DFT results

CaPb3 in Pm-3m
functional: PBEsol
directionally averaged resistivity–mean free path product: 21.28 10⁻¹⁶ Ω m²

MoNNb in P3m1
functional: PBEsol
directionally averaged resistivity–mean free path product: 7.408 10⁻¹⁶ Ω m²
in-plane ρλ product: 7.946 10⁻¹⁶ Ω m²
ρ × λ parallel to the c axis: 6.524 10⁻¹⁶ Ω m²
Voigt-Reuss-Hill Poisson ratio ν_VRH: 0.321
aggregate compressional wave velocity V_P: 6.739 km s⁻¹
speed of sound (shear waves, polycrystal): 3.457 km s⁻¹